DFT (r2SCAN) run on NaMg3Si4O11F (space group C2, #5) finished: average Bader volume of Na = 8.9 Å3, average Bader volume of Mg = 4.7 Å3, average Bader volume of Si = 2.8 Å3, average Bader volume of O = 15.8 Å3, average Bader volume of F = 15.1 Å3
DFT (r2SCAN) run on Fr2TlLuF6 (space group Fm-3m, #225) finished: average Bader volume of Fr = 40.9 Å3, average Bader volume of Tl = 27.6 Å3, average Bader volume of Lu = 11.6 Å3, average Bader volume of F = 17.0 Å3
DFT (r2SCAN) run on SrLa4Au5 (space group P4/mmm, #123) finished: average Bader volume of Sr = 20.3 Å3, average Bader volume of La = 22.6 Å3, average Bader volume of Au = 32.1 Å3
DFT (r2SCAN) run on Bi6MgO4(AsO4)4 (space group P-1) finished: average Bader volume of Bi = 19.0 Å3, average Bader volume of Mg = 5.4 Å3, average Bader volume of As = 7.8 Å3, average Bader volume of O = 14.7 Å3
r²SCAN+U run on Sr2FeTcO6 (space group I4/m, #87) finished: average Bader volume of Sr = 15.6 Å3, average Bader volume of Fe = 7.3 Å3, average Bader volume of Tc = 9.2 Å3, average Bader volume of O = 12.3 Å3
DFT (r2SCAN) run on Ba2ZnTeO6 (space group R-3m, #166) finished: average Bader volume of Ba = 22.5 Å3, average Bader volume of Zn = 8.7 Å3, average Bader volume of Te = 8.2 Å3, average Bader volume of O = 13.2 Å3
DFT (r2SCAN) run on MgZn2S3 (space group Cmc2_1, #36) finished: average Bader volume of Mg = 6.3 Å3, average Bader volume of Zn = 13.2 Å3, average Bader volume of S = 30.3 Å3
DFT (r2SCAN) run on Pu3Si2 (space group P2_1/c, #14) finished: average Bader volume of Pu = 23.9 Å3, average Bader volume of Si = 22.9 Å3
DFT (r2SCAN) run on Ca2NiPd2 (space group Immm, #71) finished: average Bader volume of Ca = 14.1 Å3, average Bader volume of Ni = 20.5 Å3, average Bader volume of Pd = 25.7 Å3
DFT (r2SCAN) run on Cs4Zn3F10 (space group Cmce, #64) finished: average Bader volume of Cs = 33.7 Å3, average Bader volume of Zn = 8.6 Å3, average Bader volume of F = 14.8 Å3
r²SCAN+U run on Ag3CoPd3O8 (space group C2/m, #12) finished: average Bader volume of Ag = 17.7 Å3, average Bader volume of Co = 7.1 Å3, average Bader volume of Pd = 12.2 Å3, average Bader volume of O = 10.8 Å3
DFT (r2SCAN) run on β-LaNi5H7 finished: average Bader volume of La = 19.3 Å3, average Bader volume of Ni = 11.5 Å3, average Bader volume of H = 4.2 Å3